Relaxed structures from a DFT study of these cases, among others:
- the reaction Ga* + F* + HNMe2(g) → Ga(NMe2)* + HF(g) at a top Ga atom (originally bonded to 6 F) on GaF3(01-12) at its sixfold site
- the reaction Ga(NMe2)* + 2 F* → Ga vacancy + GaF2(NMe2)(g) at a top Ga atom (originally bonded to 6 F) on GaF3(01-12) at its sixfold site
- the reaction Ga* + 3 F* → Ga vacancy + GaF3(g) at a top Ga atom (originally bonded to 6 F) on GaF3(01-12) at its sixfold site
- the reaction Ga* + 3 F* + HNMe2(g) → Ga vacancy + GaF2(NMe2)(g) + HF(g) at a top Ga atom (originally bonded to 6 F) on GaF3(01-12) at its sixfold site
- the vacancy left by removing a top Ga atom (originally bonded to 6 F) and 3 F on GaF3(01-12) at its sixfold site
- the etch reaction GaF3(s) + HNMe2(g) → GaF2(NMe2)(g) + HF(g) of bulk GaF3 (R-3c)
- gaseous GaF2(NMe2)
- the reaction Ga* + F* + Ga(NMe2)3(g) → Ga(NMe2)* + GaF(NMe2)2(g) at a top Ga atom (originally bonded to 6 F) on GaF3(01-12) at its sixfold site

They can include metastable forms and reference structures, such as a clean host or a free molecule. Learned potentials proposed many of the starting structures, and made any amorphous part.

A slab (C2F143Ga48H6N), relaxed in r2SCAN+rVV10 with the first 56 atoms held:
200
Lattice="14.2072 0 0 0.9766 14.1736 0 0 0 30" pbc="T T F"
F 6.819 0.623 6
F 13.922 0.623 6
F 3.511 4.167 6.001
F 10.614 4.166 6
F 7.306 7.71 6
F 14.411 7.71 6
F 3.999 11.253 6
F 11.103 11.253 6
F 2.131 0.551 7.268
F 9.235 0.551 7.268
F 4.355 1.89 7.332
F 11.459 1.89 7.331
F 5.927 4.095 7.269
F 13.031 4.095 7.268
F 1.047 5.433 7.332
F 8.151 5.433 7.331
F 2.62 7.638 7.269
F 9.723 7.638 7.268
F 4.843 8.977 7.332
F 11.947 8.977 7.331
F 6.415 11.182 7.269
F 13.519 11.181 7.269
F 1.536 12.52 7.332
F 8.639 12.52 7.331
Ga 0.254 0.226 7.605
Ga 7.357 0.226 7.605
Ga 4.05 3.77 7.606
Ga 11.153 3.77 7.605
Ga 0.742 7.313 7.606
Ga 7.846 7.313 7.605
Ga 4.538 10.857 7.606
Ga 11.642 10.857 7.605
Ga 3.792 0.278 8.02
Ga 10.896 0.278 8.02
Ga 0.484 3.821 8.02
Ga 7.588 3.821 8.02
Ga 4.28 7.365 8.02
Ga 11.384 7.365 8.02
Ga 0.973 10.908 8.02
Ga 8.076 10.908 8.02
F 7.137 2.047 8.249
F 14.241 2.047 8.249
F 2.252 3.317 8.225
F 9.355 3.317 8.225
F 3.829 5.591 8.25
F 10.933 5.591 8.249
F 6.048 6.86 8.226
F 13.151 6.86 8.225
F 7.626 9.134 8.249
F 14.729 9.134 8.25
F 2.74 10.403 8.226
F 9.844 10.403 8.225
F 4.318 12.678 8.249
F 11.421 12.678 8.249
F 6.536 13.947 8.225
F 13.639 13.947 8.225
F 4.569 3.447 9.467
F 11.676 3.446 9.465
F 1.267 6.985 9.46
F 8.373 6.981 9.458
F 12.167 10.533 9.462
F 5.038 10.557 9.492
F 1.751 14.082 9.468
F 8.857 14.078 9.466
F 3.422 0.869 9.715
F 10.523 0.88 9.71
F 7.214 4.419 9.711
F 14.318 4.421 9.71
F 3.91 7.947 9.716
F 11.012 7.967 9.709
F 7.712 11.515 9.708
F 14.812 11.522 9.706
F 13.363 7.973 10.847
F 10.06 11.517 10.849
F 5.771 0.883 10.863
F 12.871 0.893 10.861
F 1.012 2.246 10.876
F 8.117 2.238 10.876
F 2.461 4.432 10.866
F 9.566 4.425 10.86
F 4.81 5.778 10.881
F 11.915 5.785 10.87
F 6.258 7.958 10.863
F 1.499 9.333 10.858
F 8.624 9.323 10.857
F 2.959 11.53 10.905
F 5.301 12.867 10.916
F 12.403 12.876 10.873
Ga 0.469 0.47 11.221
Ga 7.572 0.461 11.219
Ga 4.265 4.007 11.222
Ga 11.37 4.01 11.216
Ga 0.962 7.557 11.207
Ga 8.066 7.551 11.202
Ga 11.858 11.098 11.214
Ga 4.76 11.091 11.284
Ga 4.026 0.469 11.488
Ga 11.13 0.474 11.479
Ga 0.719 4.019 11.481
Ga 7.822 4.011 11.478
Ga 4.517 7.549 11.495
Ga 11.624 7.559 11.475
Ga 1.207 11.109 11.467
Ga 8.319 11.095 11.473
F 2.213 0.059 11.838
F 9.323 0.053 11.828
F 3.73 2.302 11.838
F 10.837 2.302 11.841
F 6.014 3.592 11.831
F 13.117 3.599 11.831
F 0.421 5.847 11.832
F 7.538 5.84 11.837
F 2.699 7.137 11.835
F 9.816 7.134 11.82
F 4.203 9.368 11.833
F 11.33 9.387 11.839
F 6.527 10.647 11.81
F 13.603 10.684 11.816
F 0.903 12.939 11.837
F 8.028 12.925 11.845
F 0.093 1.112 12.991
F 7.209 1.097 12.992
F 3.896 4.64 12.997
F 11.004 4.648 12.987
F 0.587 8.195 12.972
F 7.705 8.189 12.964
F 11.488 11.737 12.984
F 4.463 11.675 13.072
F 11.665 0.133 13.238
F 4.575 0.168 13.242
F 1.25 3.67 13.238
F 8.363 3.66 13.233
F 12.182 7.215 13.226
F 1.716 10.76 13.217
F 8.892 10.762 13.22
F 5.024 7.169 13.253
F 5.377 9.466 14.3
F 6.282 4.581 14.442
F 1.534 5.978 14.439
F 8.701 5.96 14.437
F 10.103 8.106 14.403
F 6.809 11.655 14.405
F 13.853 11.679 14.44
F 2.468 1.05 14.454
F 9.576 1.031 14.452
F 11.958 2.439 14.473
F 4.86 2.455 14.514
F 13.376 4.563 14.474
F 2.956 8.08 14.541
F 12.45 9.532 14.479
F 2.019 13.083 14.487
F 9.154 13.076 14.529
Ga 8.311 7.755 14.628
Ga 0.672 0.71 14.678
Ga 7.774 0.703 14.685
Ga 11.571 4.236 14.676
Ga 4.481 4.256 14.686
Ga 1.148 7.775 14.658
Ga 12.058 11.33 14.673
Ga 5.025 11.249 14.825
Ga 4.269 0.671 15.1
Ga 11.378 0.679 15.094
Ga 0.977 4.226 15.094
Ga 8.081 4.222 15.084
Ga 4.813 7.788 15.12
Ga 11.882 7.76 15.083
Ga 1.443 11.311 15.063
Ga 8.564 11.303 15.075
F 6.686 7.3 15.345
F 3.253 10.813 15.297
F 6.137 0.251 15.387
F 13.235 0.261 15.382
F 7.622 2.379 15.444
F 2.832 3.809 15.379
F 9.932 3.779 15.377
F 11.412 5.912 15.429
F 13.723 7.309 15.376
F 8.159 9.426 15.396
F 0.94 9.453 15.391
F 10.42 10.881 15.381
F 4.777 13.02 15.401
F 11.903 13.003 15.439
F 0.516 2.384 15.451
F 4.338 5.924 15.48
H 5.266 10.627 16.542
F 3.917 1.23 16.713
F 11.017 1.242 16.702
F 0.662 4.832 16.699
F 7.73 4.817 16.683
F 11.5 8.316 16.688
F 1.103 11.811 16.7
F 8.154 11.758 16.711
N 4.622 8.527 16.822
H 6.51 9.414 16.933
C 5.459 9.583 17.147
H 2.669 9.297 17.227
H 2.848 7.523 17.304
C 3.34 8.477 17.51
H 5.323 9.959 18.164
H 3.493 8.522 18.591

A slab (C2F143Ga48H6N), relaxed in r2SCAN+rVV10 with the first 56 atoms held:
200
Lattice="14.2072 0 0 0.9766 14.1736 0 0 0 30" pbc="T T F"
F 6.819 0.623 6
F 13.922 0.623 6
F 3.511 4.167 6.001
F 10.614 4.166 6
F 7.306 7.71 6
F 14.411 7.71 6
F 3.999 11.253 6
F 11.103 11.253 6
F 2.131 0.551 7.268
F 9.235 0.551 7.268
F 4.355 1.89 7.332
F 11.459 1.89 7.331
F 5.927 4.095 7.269
F 13.031 4.095 7.268
F 1.047 5.433 7.332
F 8.151 5.433 7.331
F 2.62 7.638 7.269
F 9.723 7.638 7.268
F 4.843 8.977 7.332
F 11.947 8.977 7.331
F 6.415 11.182 7.269
F 13.519 11.181 7.269
F 1.536 12.52 7.332
F 8.639 12.52 7.331
Ga 0.254 0.226 7.605
Ga 7.357 0.226 7.605
Ga 4.05 3.77 7.606
Ga 11.153 3.77 7.605
Ga 0.742 7.313 7.606
Ga 7.846 7.313 7.605
Ga 4.538 10.857 7.606
Ga 11.642 10.857 7.605
Ga 3.792 0.278 8.02
Ga 10.896 0.278 8.02
Ga 0.484 3.821 8.02
Ga 7.588 3.821 8.02
Ga 4.28 7.365 8.02
Ga 11.384 7.365 8.02
Ga 0.973 10.908 8.02
Ga 8.076 10.908 8.02
F 7.137 2.047 8.249
F 14.241 2.047 8.249
F 2.252 3.317 8.225
F 9.355 3.317 8.225
F 3.829 5.591 8.25
F 10.933 5.591 8.249
F 6.048 6.86 8.226
F 13.151 6.86 8.225
F 7.626 9.134 8.249
F 14.729 9.134 8.25
F 2.74 10.403 8.226
F 9.844 10.403 8.225
F 4.318 12.678 8.249
F 11.421 12.678 8.249
F 6.536 13.947 8.225
F 13.639 13.947 8.225
F 4.574 3.447 9.465
F 11.675 3.447 9.466
F 1.263 6.991 9.465
F 8.367 6.99 9.466
F 5.061 10.533 9.464
F 12.163 10.534 9.466
F 1.752 14.077 9.466
F 8.856 14.076 9.465
F 3.421 0.877 9.711
F 10.524 0.877 9.711
F 7.219 4.42 9.711
F 14.318 4.42 9.71
F 3.924 7.952 9.721
F 11.013 7.964 9.711
F 7.706 11.51 9.71
F 14.806 11.509 9.71
F 5.771 0.882 10.862
F 12.874 0.886 10.861
F 1.015 2.241 10.872
F 8.121 2.238 10.873
F 2.463 4.425 10.856
F 9.569 4.427 10.861
F 4.819 5.785 10.893
F 11.916 5.785 10.875
F 6.26 7.97 10.876
F 13.362 7.972 10.858
F 1.503 9.329 10.874
F 8.609 9.329 10.871
F 2.95 11.516 10.857
F 10.056 11.516 10.859
F 5.3 12.871 10.87
F 12.403 12.872 10.876
Ga 0.471 0.466 11.219
Ga 7.576 0.464 11.218
Ga 4.268 4.008 11.217
Ga 11.372 4.009 11.219
Ga 0.96 7.553 11.22
Ga 8.064 7.551 11.219
Ga 4.754 11.094 11.215
Ga 11.858 11.096 11.219
Ga 4.028 0.468 11.48
Ga 11.132 0.471 11.481
Ga 0.721 4.015 11.478
Ga 7.826 4.012 11.481
Ga 4.521 7.555 11.513
Ga 11.622 7.558 11.48
Ga 1.208 11.102 11.477
Ga 8.313 11.1 11.478
F 9.324 0.049 11.828
F 2.218 0.05 11.828
F 3.736 2.296 11.837
F 10.839 2.299 11.841
F 6.018 3.586 11.822
F 13.119 3.594 11.828
F 0.424 5.842 11.836
F 7.535 5.84 11.842
F 2.706 7.132 11.824
F 9.814 7.137 11.826
F 4.221 9.39 11.843
F 11.326 9.387 11.841
F 6.504 10.68 11.824
F 13.605 10.682 11.827
F 0.913 12.931 11.838
F 8.021 12.929 11.841
F 0.104 1.103 12.989
F 7.208 1.097 12.99
F 3.897 4.632 12.983
F 11.011 4.645 12.991
F 0.581 8.184 12.987
F 7.708 8.192 12.986
F 4.39 11.739 12.981
F 11.492 11.732 12.99
F 4.564 0.122 13.237
F 11.672 0.129 13.236
F 1.25 3.666 13.232
F 8.375 3.66 13.23
F 12.16 7.216 13.237
F 1.74 10.762 13.231
F 8.861 10.765 13.232
F 5.052 7.24 13.274
F 9.584 1.023 14.445
F 6.287 4.545 14.429
F 2.958 8.106 14.393
F 6.774 11.677 14.425
F 2.479 1.011 14.462
F 4.872 2.418 14.467
F 11.96 2.436 14.476
F 13.382 4.558 14.479
F 1.549 5.972 14.463
F 8.667 5.969 14.456
F 10.077 8.101 14.461
F 5.385 9.542 14.501
F 12.445 9.525 14.48
F 13.864 11.651 14.461
F 2.025 13.071 14.475
F 9.151 13.07 14.5
Ga 0.674 0.695 14.68
Ga 7.784 0.696 14.679
Ga 4.48 4.212 14.667
Ga 11.577 4.234 14.681
Ga 1.175 7.776 14.673
Ga 8.274 7.768 14.672
Ga 4.972 11.326 14.666
Ga 12.061 11.323 14.68
Ga 4.284 0.667 15.097
Ga 11.382 0.675 15.094
Ga 0.985 4.214 15.095
Ga 8.077 4.219 15.086
Ga 11.88 7.758 15.097
Ga 1.461 11.303 15.091
Ga 8.56 11.305 15.088
Ga 4.742 7.785 15.173
F 2.825 3.739 15.347
F 3.315 10.894 15.343
F 6.142 0.239 15.376
F 13.236 0.244 15.377
F 0.515 2.366 15.442
F 7.63 2.367 15.441
F 9.933 3.784 15.376
F 4.314 5.853 15.442
F 11.422 5.908 15.44
F 6.651 7.326 15.389
F 13.735 7.326 15.372
F 1.01 9.454 15.432
F 8.121 9.453 15.424
F 10.417 10.877 15.38
F 4.817 12.992 15.445
F 11.906 12.998 15.437
F 3.936 1.237 16.704
F 11.019 1.238 16.7
F 0.67 4.795 16.708
F 7.715 4.792 16.691
F 11.529 8.32 16.707
F 8.167 11.829 16.703
F 1.116 11.853 16.708
H 2.435 7.336 16.845
N 4.283 8.376 16.846
H 6.128 9.321 17.234
C 3.213 7.684 17.54
C 5.343 8.774 17.761
H 3.543 6.787 18.084
H 5.817 7.926 18.278
H 2.73 8.36 18.253
H 4.932 9.441 18.526

A slab (C2F143Ga48H6N), relaxed in r2SCAN+rVV10 with the first 56 atoms held:
200
Lattice="14.2072 0 0 0.9766 14.1736 0 0 0 30" pbc="T T F"
F 6.819 0.623 6
F 13.922 0.623 6
F 3.511 4.167 6.001
F 10.614 4.166 6
F 7.306 7.71 6
F 14.411 7.71 6
F 3.999 11.253 6
F 11.103 11.253 6
F 2.131 0.551 7.268
F 9.235 0.551 7.268
F 4.355 1.89 7.332
F 11.459 1.89 7.331
F 5.927 4.095 7.269
F 13.031 4.095 7.268
F 1.047 5.433 7.332
F 8.151 5.433 7.331
F 2.62 7.638 7.269
F 9.723 7.638 7.268
F 4.843 8.977 7.332
F 11.947 8.977 7.331
F 6.415 11.182 7.269
F 13.519 11.181 7.269
F 1.536 12.52 7.332
F 8.639 12.52 7.331
Ga 0.254 0.226 7.605
Ga 7.357 0.226 7.605
Ga 4.05 3.77 7.606
Ga 11.153 3.77 7.605
Ga 0.742 7.313 7.606
Ga 7.846 7.313 7.605
Ga 4.538 10.857 7.606
Ga 11.642 10.857 7.605
Ga 3.792 0.278 8.02
Ga 10.896 0.278 8.02
Ga 0.484 3.821 8.02
Ga 7.588 3.821 8.02
Ga 4.28 7.365 8.02
Ga 11.384 7.365 8.02
Ga 0.973 10.908 8.02
Ga 8.076 10.908 8.02
F 7.137 2.047 8.249
F 14.241 2.047 8.249
F 2.252 3.317 8.225
F 9.355 3.317 8.225
F 3.829 5.591 8.25
F 10.933 5.591 8.249
F 6.048 6.86 8.226
F 13.151 6.86 8.225
F 7.626 9.134 8.249
F 14.729 9.134 8.25
F 2.74 10.403 8.226
F 9.844 10.403 8.225
F 4.318 12.678 8.249
F 11.421 12.678 8.249
F 6.536 13.947 8.225
F 13.639 13.947 8.225
F 4.573 3.447 9.465
F 11.675 3.447 9.465
F 1.263 6.991 9.465
F 8.367 6.99 9.466
F 5.06 10.533 9.464
F 12.163 10.534 9.466
F 1.752 14.077 9.466
F 8.856 14.076 9.465
F 3.421 0.876 9.711
F 10.525 0.877 9.711
F 7.219 4.421 9.711
F 14.319 4.421 9.71
F 3.925 7.951 9.722
F 11.013 7.964 9.711
F 7.706 11.51 9.71
F 14.805 11.51 9.709
F 5.771 0.882 10.863
F 12.874 0.886 10.861
F 1.015 2.241 10.872
F 8.121 2.238 10.873
F 2.464 4.426 10.857
F 9.569 4.427 10.86
F 4.818 5.784 10.894
F 11.917 5.785 10.875
F 6.26 7.969 10.877
F 13.362 7.972 10.859
F 1.503 9.329 10.873
F 8.61 9.328 10.871
F 2.95 11.517 10.856
F 10.055 11.516 10.859
F 5.3 12.871 10.871
F 12.403 12.872 10.876
Ga 0.471 0.467 11.219
Ga 7.575 0.464 11.218
Ga 4.269 4.008 11.217
Ga 11.372 4.009 11.218
Ga 0.961 7.553 11.22
Ga 8.064 7.551 11.219
Ga 4.754 11.094 11.216
Ga 11.858 11.096 11.219
Ga 4.028 0.468 11.481
Ga 11.132 0.471 11.481
Ga 0.721 4.015 11.478
Ga 7.826 4.012 11.48
Ga 4.521 7.555 11.514
Ga 11.623 7.558 11.481
Ga 1.207 11.103 11.475
Ga 8.312 11.1 11.479
F 9.323 0.05 11.828
F 2.218 0.051 11.829
F 3.736 2.295 11.838
F 10.839 2.299 11.84
F 6.018 3.586 11.823
F 13.119 3.593 11.826
F 0.425 5.842 11.837
F 7.536 5.84 11.841
F 2.706 7.132 11.826
F 9.814 7.137 11.827
F 4.22 9.39 11.844
F 11.326 9.387 11.841
F 6.504 10.679 11.823
F 13.605 10.682 11.825
F 0.913 12.932 11.837
F 8.021 12.929 11.841
F 0.104 1.104 12.989
F 7.208 1.097 12.99
F 3.898 4.63 12.985
F 11.01 4.645 12.989
F 0.584 8.185 12.986
F 7.71 8.193 12.986
F 4.389 11.737 12.981
F 11.49 11.732 12.99
F 4.562 0.121 13.238
F 11.672 0.129 13.236
F 1.253 3.668 13.232
F 8.374 3.659 13.23
F 12.159 7.218 13.238
F 1.739 10.764 13.229
F 8.86 10.765 13.232
F 5.049 7.239 13.276
F 9.585 1.023 14.443
F 6.286 4.542 14.435
F 2.963 8.118 14.4
F 6.771 11.676 14.422
F 2.479 1.012 14.467
F 4.868 2.417 14.471
F 11.963 2.435 14.474
F 13.383 4.56 14.466
F 1.557 5.975 14.461
F 8.669 5.969 14.452
F 10.08 8.101 14.47
F 5.386 9.54 14.502
F 12.443 9.526 14.485
F 13.86 11.654 14.455
F 2.024 13.074 14.474
F 9.151 13.07 14.498
Ga 0.673 0.699 14.68
Ga 7.784 0.696 14.68
Ga 4.478 4.211 14.67
Ga 11.58 4.233 14.679
Ga 1.179 7.778 14.673
Ga 8.276 7.768 14.672
Ga 4.97 11.323 14.667
Ga 12.059 11.323 14.681
Ga 4.284 0.663 15.099
Ga 11.383 0.675 15.094
Ga 0.984 4.22 15.093
Ga 8.08 4.219 15.085
Ga 11.883 7.756 15.1
Ga 1.457 11.307 15.087
Ga 8.557 11.305 15.088
Ga 4.745 7.786 15.176
F 3.31 10.893 15.342
F 6.143 0.238 15.375
F 13.236 0.246 15.378
F 0.513 2.371 15.441
F 7.632 2.367 15.442
F 2.822 3.742 15.352
F 9.935 3.781 15.371
F 4.312 5.852 15.445
F 11.425 5.905 15.439
F 6.652 7.322 15.384
F 13.739 7.325 15.367
F 1.003 9.458 15.426
F 8.12 9.453 15.424
F 10.414 10.879 15.382
F 4.815 12.989 15.446
F 11.906 12.999 15.438
F 3.939 1.229 16.709
F 11.018 1.24 16.699
F 0.653 4.806 16.7
F 7.729 4.795 16.691
F 11.544 8.307 16.716
F 8.161 11.835 16.7
F 1.108 11.856 16.703
H 2.386 7.464 16.838
N 4.305 8.371 16.86
H 6.194 9.203 17.285
C 3.203 7.709 17.535
C 5.391 8.66 17.788
H 3.475 6.762 18.021
H 5.828 7.761 18.246
H 2.778 8.375 18.293
H 5.016 9.297 18.596

A slab (C2F143Ga48H6N), relaxed in r2SCAN+rVV10 with the first 56 atoms held:
200
Lattice="14.2072 0 0 0.9766 14.1736 0 0 0 30" pbc="T T F"
F 6.819 0.623 6
F 13.922 0.623 6
F 3.511 4.167 6.001
F 10.614 4.166 6
F 7.306 7.71 6
F 14.411 7.71 6
F 3.999 11.253 6
F 11.103 11.253 6
F 2.131 0.551 7.268
F 9.235 0.551 7.268
F 4.355 1.89 7.332
F 11.459 1.89 7.331
F 5.927 4.095 7.269
F 13.031 4.095 7.268
F 1.047 5.433 7.332
F 8.151 5.433 7.331
F 2.62 7.638 7.269
F 9.723 7.638 7.268
F 4.843 8.977 7.332
F 11.947 8.977 7.331
F 6.415 11.182 7.269
F 13.519 11.181 7.269
F 1.536 12.52 7.332
F 8.639 12.52 7.331
Ga 0.254 0.226 7.605
Ga 7.357 0.226 7.605
Ga 4.05 3.77 7.606
Ga 11.153 3.77 7.605
Ga 0.742 7.313 7.606
Ga 7.846 7.313 7.605
Ga 4.538 10.857 7.606
Ga 11.642 10.857 7.605
Ga 3.792 0.278 8.02
Ga 10.896 0.278 8.02
Ga 0.484 3.821 8.02
Ga 7.588 3.821 8.02
Ga 4.28 7.365 8.02
Ga 11.384 7.365 8.02
Ga 0.973 10.908 8.02
Ga 8.076 10.908 8.02
F 7.137 2.047 8.249
F 14.241 2.047 8.249
F 2.252 3.317 8.225
F 9.355 3.317 8.225
F 3.829 5.591 8.25
F 10.933 5.591 8.249
F 6.048 6.86 8.226
F 13.151 6.86 8.225
F 7.626 9.134 8.249
F 14.729 9.134 8.25
F 2.74 10.403 8.226
F 9.844 10.403 8.225
F 4.318 12.678 8.249
F 11.421 12.678 8.249
F 6.536 13.947 8.225
F 13.639 13.947 8.225
F 4.591 3.426 9.447
F 11.673 3.452 9.467
F 1.217 7.033 9.515
F 8.371 6.996 9.477
F 5.068 10.532 9.453
F 12.155 10.536 9.467
F 1.755 14.073 9.457
F 8.852 14.072 9.465
F 3.416 0.871 9.712
F 10.514 0.88 9.709
F 7.229 4.419 9.714
F 14.308 4.43 9.7
F 3.935 7.97 9.709
F 11.039 7.952 9.726
F 7.699 11.507 9.71
F 14.792 11.507 9.704
F 12.861 0.895 10.841
F 1.019 2.24 10.838
F 2.474 4.409 10.817
F 2.946 11.516 10.849
F 10.04 11.518 10.846
F 5.763 0.869 10.868
F 8.121 2.233 10.871
F 9.574 4.43 10.864
F 4.855 5.77 10.858
F 11.923 5.793 10.904
F 6.277 7.963 10.877
F 1.502 9.324 10.935
F 8.608 9.321 10.892
F 5.287 12.863 10.879
F 12.387 12.878 10.881
F 13.371 7.988 10.973
Ga 0.459 0.475 11.201
Ga 7.57 0.46 11.215
Ga 4.277 4.005 11.183
Ga 11.379 4.015 11.223
Ga 8.072 7.544 11.243
Ga 4.747 11.085 11.199
Ga 11.841 11.099 11.218
Ga 0.972 7.55 11.34
Ga 0.727 4.011 11.449
Ga 4.016 0.462 11.482
Ga 11.126 0.48 11.478
Ga 7.835 4.005 11.485
Ga 4.528 7.541 11.481
Ga 11.625 7.566 11.517
Ga 1.188 11.109 11.461
Ga 8.306 11.096 11.476
F 2.203 0.061 11.832
F 9.317 0.053 11.829
F 3.742 2.294 11.83
F 10.835 2.306 11.845
F 6.022 3.576 11.811
F 13.124 3.574 11.809
F 2.746 7.045 11.765
F 4.252 9.379 11.82
F 6.499 10.674 11.813
F 13.581 10.695 11.823
F 8.017 12.924 11.845
F 15.097 12.949 11.804
F 0.421 5.808 11.854
F 7.541 5.831 11.854
F 9.816 7.142 11.859
F 11.3 9.396 11.851
F 3.904 4.636 12.945
F 7.194 1.098 12.985
F 0.084 1.15 12.958
F 11.008 4.656 12.997
F 7.706 8.183 13.03
F 4.385 11.681 12.99
F 11.43 11.745 12.982
F 0.705 8.069 13.135
F 4.527 0.069 13.239
F 11.674 0.149 13.238
F 1.305 3.648 13.191
F 8.403 3.646 13.231
F 5.098 7.243 13.24
F 8.844 10.75 13.237
F 1.709 10.836 13.207
F 12.113 7.238 13.302
F 3.052 8.392 13.988
F 13.41 4.59 14.345
F 9.58 1.022 14.412
F 4.867 2.352 14.372
F 6.306 4.426 14.39
F 6.72 11.582 14.367
F 13.775 11.734 14.38
F 1.956 13.14 14.386
F 2.472 1.004 14.5
F 11.962 2.465 14.506
F 1.698 5.968 14.455
F 8.5 5.978 14.497
F 12.396 9.556 14.497
F 9.132 13.053 14.47
Ga 4.5 4.133 14.591
Ga 7.785 0.679 14.663
Ga 0.643 0.753 14.651
Ga 11.614 4.268 14.677
F 10.016 8.002 14.705
Ga 11.992 11.342 14.673
Ga 4.928 11.357 14.695
Ga 8.169 7.77 14.755
Ga 1.462 7.818 14.937
Ga 0.996 4.268 15.002
F 5.19 9.554 15.046
Ga 1.342 11.411 15.022
Ga 4.284 0.657 15.096
Ga 11.365 0.69 15.092
Ga 8.082 4.181 15.097
Ga 4.482 7.716 15.065
Ga 8.518 11.299 15.076
Ga 11.983 7.759 15.161
F 2.858 3.749 15.336
F 4.464 5.804 15.336
F 3.217 11.088 15.303
F 6.142 0.22 15.356
F 13.218 0.293 15.386
F 0.514 2.418 15.394
F 9.946 3.848 15.372
F 13.865 7.374 15.403
F 0.97 9.593 15.367
F 10.362 10.887 15.407
F 11.859 13.015 15.444
F 7.655 2.33 15.465
F 11.536 5.897 15.517
F 6.442 7.44 15.453
F 8.045 9.469 15.458
F 4.859 13.003 15.511
N 2.947 7.712 16.412
F 0.572 4.748 16.628
F 1.034 11.981 16.648
F 10.966 1.244 16.693
F 3.992 1.305 16.688
F 7.666 4.74 16.698
F 8.074 11.88 16.659
H 2.719 5.613 16.781
F 11.694 8.339 16.776
H 3.123 9.812 16.793
C 2.843 6.537 17.321
C 2.965 8.889 17.327
H 3.733 6.473 17.95
H 2.015 8.955 17.859
H 1.969 6.671 17.96
H 3.762 8.756 18.062
